Calculated properties

r²SCAN predicts that Ca₂MnBiO₆ [C2/m] (-0.8% [010] uniaxial strain) has a density of states within about 0.2 eV of the Fermi level of 0.187 states/eV per atom, a spin polarisation near the Fermi level of 4.48 %, a largest spin moment on one atom of 2.926 μB, an energy relative to the unstrained cell of 0.552 meV/atom and a uniaxial stress, positive in tension of -1.555 GPa.
r²SCAN gives CSe₂ [Cmce] (under 3 GPa) a calculated smallest direct gap of 1.687 eV.
PBEsol predicts that UAuSb₂ [P4/nmm] (+2% (001) biaxial strain) has a volume of 23 Å³ per atom.
PBEsol gives Hg₂Zn₅Te₇ [I4̄m2] an elastic Debye temperature of 191.1 K.